First-principles data

Ti4AlC2S (11-20) in No. 187, film 4.7 angstroms in thickness; r2SCAN; surface energy: 2.45 J/m²
Sc2CoAs (110) in No. 38, film 7.8 angstroms in thickness; HSE06 (remark: doubtful: it includes the strain energy of another functional's geometry); surface energy: 1.24 J/m²